First-principles data

crystal & symmetry & system & theory & remark & result \\
\hline
SiGeBi$_6$O$_{14}$ & C2 & - & r2SCAN & - & E$_{form}$ -1.46 eV atom⁻¹ \\
Ta3NbMo2 & P4/mmm & neutral Nb-on-Ta antisite (14-fold site), 24-atom cell & r2SCAN & - & N(E) within ~0.4 eV of E$_F$ 0.960 states/eV per atom \\
TiSiO$_4$ & P$\bar{4}$2$_1$m & - & HSE06 & - & calculated lowest direct bandgap 3.399 eV; hole effective mass (harmonic mean over directions) 1.823 mₑ \\
Co$_2$NbScSb$_2$ & Pmn2$_1$ & neutral niobium-on-antimony antisite (NbSb) (4-fold site), 24-site supercell & HSE06 & - & calculated largest energy gap near the Fermi level 1.090 eV; calculated ε(lowest unoccupied) − ε(highest occupied) 1.090 eV \\
Al$_6$P$_2$As$_3$Sb & Pmm2 & - & r2SCAN & - & hole effective mass (harmonic mean over directions) 0.318 mₑ; arithmetic mean of the Voigt and Reuss shear moduli 44.80 GPa; Young's modulus (Voigt–Reuss–Hill average) 112.4 GPa; Poisson's ratio ν$_H$ in the Hill approximation 0.255; Vickers hardness H$_V$ from an empirical formula 6.765 GPa; longitudinal wave velocity of the polycrystalline aggregate 6.300 km/s \\
Pt$_3$Co$_8$ & C2/m & - & PET-OMat-S (machine-learned potential) & - & volume 12.3 Å³/atom \\
ZnNi$_2$Mo & P4/mmm & - & r2SCAN+rVV10 & - & E$_{form}$ -0.12 eV atom⁻¹ \\
Ti$_{12}$CO$_3$N$_2$ & Cmm2 & - & HSE12s & - & volume 12.1 Å³/atom \\
In$_4$MgSr$_5$ & P4/mmm & (110) face, 8.6 Å thick layer & r2SCAN & - & calculated band gap E$_g$ 0.00 eV \\
RhTa & Pmma & zirconium atom occupying a tantalum lattice site (ZrTa) (site 1 of 2), 1 out of 12 & r2SCAN+SOC & doubtful: it includes the strain energy of another functional's geometry & ΔE$_{sub}$ -0.23 eV \\
Al$_4$CuNiRu$_2$ & I4mm & - & SevenNet-0 (machine-learned potential) & - & volume 13.0 Å³/atom \\
Sn$_2$Au$_2$LaBa & P$\bar{3}$m1 & (11$\bar{2}$0) face, 7.2 Å thick layer & vdW-DF-C09 & - & work function φ 3.34 eV \\